Simulation summary

compound; case; method; lowest zone-center optical phonon frequency (negative if imaginary) [cm^-1]
1T-nickel ditelluride; (0001)-plane biaxial strain: +1%; PBE+D3(BJ); 78.97